Calculated properties

## tetragonal SnTiO₄ (#119)
rSCAN results
calculated lowest direct bandgap: 3.108 eV

## monoclinic vanadium diphosphide (#12)
PET-OMAD-S (machine-learned potential) results
bulk modulus K: 158 GPa